We ran PBEsol on PtKRbC$_2$ (P3m1, trigonal) and found that its elastic stiffness constant C$_{33}$ is 346.8 GPa, its elastic stiffness constant C$_{44}$ is 5.53 GPa and its polycrystalline Poisson's ratio ν (Hill average) is 0.308.